PET-OMat-S (machine-learned potential) run on In3AlN4 in Pmn21, neutral In vacancy (site 2 of 3), 32-atom cell, from the pure elements finished: E_form = 5.7 eV
rSCAN run on Ta3C2N in Ama2 (remark: doubtful: it includes the strain energy of another functional's geometry) finished: enthalpy of formation = -0.7 eV atom⁻¹
TM run on HfZr6N7 in C2/m, V_Zr^{0} (site 1 of 3), 28-atom host supercell finished: density of states within about 0.4 eV of the Fermi energy = 0.287 states/eV per atom
WC run on Au3Ag in P63/mmc, (0001) surface, 9.6 Å film (remark: doubtful) finished: density of states within about 0.2 eV of the Fermi energy = 0.351 states/eV per atom
PBEsol run on IrGe2 in C2/m, neutral Ge vacancy (site 2 of 3), 36-atom cell (remark: doubtful) finished: density of states within about 0.4 eV of the Fermi energy = 0.393 states/eV per atom
SOGGA11 run on Mo8AlCdGe2C4 in Imm2 finished: density of states within about 0.4 eV of the Fermi energy = 0.553 states/eV per atom
MACE-MPA-0 (machine-learned potential) run on Ba5TaNb3O15 in P3m1 finished: speed of sound (shear waves, polycrystal) = 2.857 km s⁻¹, Debye temperature from elastic constants = 384.7 K
PBEsol run on (100)-oriented Nb5V surface in C2/m, 14.5 Å thick finished: density of states within about 0.2 eV of the Fermi energy = 1.278 states/eV per atom
HSE06 run on LaTiO3 in R-3c finished: density of states within about 0.4 eV of the Fermi energy = 0.354 states/eV per atom
LDA run on Rb2KTlI4 in P2/m, V_I^{0} (next to 1 K, 3 Rb and 2 Tl), 32-atom host supercell finished: net spin magnetization integrated over the cell = 1 μ_B, largest atomic spin magnetic moment = 0.345 μ_B
HSE06 run on SrPtGa in P63/mmc, Cd substituting for Ga, 1 in 8 finished: substitution energy E_sub = 0.7 eV
r2SCAN run on InAl5PAs5 in Cm finished: volume per atom = 23 Å³/atom
HSE12 run on (001)-oriented HfTi5In6 surface in Immm, 6.3 Å thick finished: calculated VBM–CBM gap = 0.0 eV
r2SCAN run on YRhPtSi2 in I-4m2, Rh_Pt^{0}, 25-atom cell, μ_i = μ_i(pure element) finished: E_form = -0.2 eV
PBEsol run on Cu2ZnSiS2Se2 in C2, Ni_Cu, substitution level 1/8 finished: net spin magnetization integrated over the cell = 0.905 μ_B, largest atomic spin magnetic moment = 0.555 μ_B
r2SCAN+D3(BJ) run on Pt3S2Se2Te2 in P3m1, As substituting for S (site 2 of 2), 1 in 8 finished: density of states within about 0.4 eV of the Fermi energy = 0.256 states/eV per atom